Simulation summary

Compound; Case; Theory; Ta-Cl distance in the transition state (breaking bond) [Å]; Magnitude of the transition state's imaginary frequency (rigid slab) [cm-1]; Net Bader charge on the adsorbate in the transition state [e]; Zero-point correction to the forward barrier [eV]
the reaction Ta(CH3)3Cl2* → Ta(CH3)3Cl* + Cl* on Al-terminated Al3Ta(110) precovered with 17.2 Al per nm²; 1.4 nm² cell; rev-vdW-DF2; 3.28; 46; -0.74; -0.05